Simulation summary

formula & space group & system & theory & remark & distance between the Ru-Al neighbours that the load stretches most (at 10% biaxial strain) [Å] & distance between the Ru-Al neighbours that the load stretches most (at 12% biaxial strain) [Å] & distance between the Ru-Al neighbours that the load stretches most (at 14% biaxial strain) [Å] & distance between the Ru-Al neighbours that the load stretches most (at 16% biaxial strain) [Å] & distance between the Ru-Al neighbours that the load stretches most (at 18% biaxial strain) [Å] & distance between the Ru-Al neighbours that the load stretches most (at 20% biaxial strain) [Å] \\
\hline
cubic RuAl (ruthenium monoaluminide) & Pm$\bar{3}$m & (111) equi-biaxial tensile straining with free Poisson relaxation perpendicular to the plane & r²SCAN & run without spin, though a magnetic state lies lower at the highest stress; past the first instability in r2SCAN & 2.802 & 2.847 & 2.892 & 2.938 & 2.984 & 3.030 \\